First-principles data

Calculations on SrPtTe in Cmcm with DFT (r2SCAN) yield a unit cell dimension a of 4.609 Å, a lattice parameter b of 7.957 Å, a unit cell dimension c of 8.689 Å, a density of 8.553 g/cc, an average distance from each atom to its closest neighbor of 2.911 Å and a Sr–neighbour distance averaged over the 12 closest atoms of 3.432 Å. With DFT (r2SCAN), we obtain for mercury replacing copper in CuHf2Bi3 in P-4m2 (sublattice concentration 1/4) an average DOS within approximately ±0.4 eV of the Fermi level of 0.524 states/eV per atom. Calculations on gallium replacing aluminum in B8 aluminium arsenide (sublattice concentration 1/24) with r2SCAN+rVV10 yield an energy of substitution of 0.77 eV. With r2SCAN+D3(BJ)-ATM, we obtain for Te substituting for I in PtBr2I2 in Cmmm (1 in 10) a total magnetic moment per cell of 1 μ_B and a largest on-site spin moment of 0.503 μ_B. With HSE12s, we obtain for BaFeCoP2 in I-4m2 an average DOS within approximately ±0.2 eV of the Fermi level of 0.262 states/eV per atom. Calculations on AlSe in Cmcm with r2SCAN+D3(BJ) yield a calculated bandgap of 1.45 eV. Calculations on a neutral zirconium vacancy (site 3 of 3) in ordered Zr0.75Ti0.25As in P3m1 (32-atom supercell, referenced to the pure elements) with DFT (LDA) (remark: doubtful: it includes the strain energy of another functional's geometry) yield an E_form of 3.57 eV. Calculations on gallium replacing germanium (next to 1 Ge and 3 Si) in GeSi2 in Amm2 (sublattice concentration 1/12) with DFT-PBEsol yield a calculated gap between the highest occupied and lowest unoccupied levels of 0.000 eV.